Computed values

- P63/mmc Be(10-10) on Pnna GeAsSe(001): r2SCAN+rVV10 (remark: this method failed a lab check: work of separation) work of separation per unit area 0.84 J m⁻²
- CaPtO3(110) [Cmcm]/ZrO2(110) [Pca21] junction: r2SCAN+rVV10 work of separation per unit area 2.58 J m⁻², shortest interatomic distance across the interface 2.03 Å, interfacial dipole shift 0.89 eV
- Y2GeO5(20-1) [C2/c]/GaP(110) [F-43m] junction: r2SCAN+rVV10 work of separation per unit area 0.91 J m⁻², shortest interatomic distance across the interface 1.83 Å, interfacial dipole shift -0.70 eV
- Sb(0001)/B-type pentoxide-structured Nb2O5(100): r2SCAN+rVV10 (remark: this method failed a lab check: a work of adhesion's change between two substrates) interface separation energy 0.32 J m⁻², work of adhesion (capped at twice the metal surface energy) 0.32 J m⁻², Young contact angle θY 86 deg
- Y3TaO7(110) [C2221]/La2SiO5(10-1) [P21/c] junction: r2SCAN+rVV10 work of separation per unit area 1.39 J m⁻², shortest interatomic distance across the interface 2.26 Å, interfacial dipole shift 0.26 eV
- Ia-3 AgSbF6(110) on P-4m2 AlGaAs2(112) [zincblende (110)]: r2SCAN+rVV10 work of separation per unit area 0.58 J m⁻², shortest interatomic distance across the interface 1.84 Å, interfacial dipole shift 0.98 eV
- Sb(0001) on OsB2(110) (ruthenium diboride structure): r2SCAN+rVV10 interface separation energy 1.16 J m⁻², work of adhesion (capped at twice the metal surface energy) 0.60 J m⁻², Young contact angle θY 0 deg, film–substrate separation 2.17 Å
- GeSb2Te4(0001) [R-3m]/InF3(01-12) [R-3c] junction: r2SCAN+rVV10 work of separation per unit area 0.12 J m⁻², shortest interatomic distance across the interface 2.73 Å, interfacial dipole shift -0.23 eV
- SnTe(111) [Fm-3m]/Se(10-10) [P3121] junction: r2SCAN+rVV10 work of separation per unit area 0.35 J m⁻², shortest interatomic distance across the interface 2.79 Å, interfacial dipole shift -0.41 eV
- MoO2(100) [P42/mnm]/BaTiO3(100) [Amm2] junction: r2SCAN+rVV10 (remark: this method failed a lab check: work of separation) work of separation per unit area 0.55 J m⁻²
- BeO(10-10) [P63mc]/SrCaSn(001) [Pnma] junction: r2SCAN+rVV10 work of separation per unit area 1.03 J m⁻², shortest interatomic distance across the interface 2.51 Å, interfacial dipole shift 0.25 eV
- P6222 TaGe2(0001) on R-3c TeO3(0001): r2SCAN+rVV10 (remark: this method failed a lab check: work of separation) work of separation per unit area 4.55 J m⁻²
- CuAu(101)/CrB-structured NbB(010): r2SCAN+rVV10 interface separation energy 3.56 J m⁻², work of adhesion (capped at twice the metal surface energy) 2.81 J m⁻², Young contact angle θY 0 deg, film–substrate separation 2.21 Å
- NiSi2(110) [Fm-3m]/Ag3Sn(100) [Pmmn] junction: r2SCAN+rVV10 work of separation per unit area 1.42 J m⁻², shortest interatomic distance across the interface 2.57 Å, V_CPD -0.01 eV
- YSi2(10-10) [P6/mmm]/WSi2(001) [I4/mmm] junction: r2SCAN+rVV10 work of separation per unit area 2.35 J m⁻², shortest interatomic distance across the interface 2.25 Å, V_CPD -0.06 eV
- R3m GeTe(11-20) on Pnma YF3(010): r2SCAN+rVV10 work of separation per unit area 0.22 J m⁻², shortest interatomic distance across the interface 2.89 Å, interfacial dipole shift 0.10 eV
- R-3m AgScO2(0001) on C2/m BaBiO3(20-1): r2SCAN+rVV10 work of separation per unit area 1.83 J m⁻², shortest interatomic distance across the interface 2.04 Å, interfacial dipole shift -0.18 eV
- AgGaSe2(101) [I-42d]/Cs2GeF6(110) [Fm-3m] junction: r2SCAN+rVV10 work of separation per unit area 0.20 J m⁻², shortest interatomic distance across the interface 2.01 Å, interfacial dipole shift 0.90 eV
- Cu2O(111) [Pn-3m]/LiNbO2(0001) [P63/mmc] junction: r2SCAN+rVV10 work of separation per unit area 0.99 J m⁻², shortest interatomic distance across the interface 2.06 Å, interfacial dipole shift 2.72 eV
- P212121 BaGeO3(001) on P-4m2 AlInAs2(001) [zincblende (100)]: r2SCAN+rVV10 work of separation per unit area 0.75 J m⁻², shortest interatomic distance across the interface 2.17 Å, interfacial dipole shift -1.75 eV
- Ta2B(001) [I4/mcm]/MnPt(001) [P4/mmm] junction: r2SCAN+rVV10 work of separation per unit area 3.99 J m⁻², shortest interatomic distance across the interface 2.70 Å, V_CPD 0.63 eV
- Ca(001)/orthorhombic perovskite-structured LaScO3(001): r2SCAN+rVV10 (remark: this method failed a lab check: a work of adhesion's change between two substrates) interface separation energy 1.17 J m⁻², work of adhesion (capped at twice the metal surface energy) 1.10 J m⁻², Young contact angle θY 0 deg
- AlP(110) [F-43m]/RbIO3(11-20) [R3m] junction: r2SCAN+rVV10 work of separation per unit area 1.01 J m⁻², shortest interatomic distance across the interface 1.58 Å, interfacial dipole shift 1.29 eV
- Cu3Au(111) [Pm-3m]/IrSi(010) [Pnma] junction: r2SCAN+rVV10 work of separation per unit area 3.16 J m⁻², shortest interatomic distance across the interface 2.26 Å, V_CPD -0.20 eV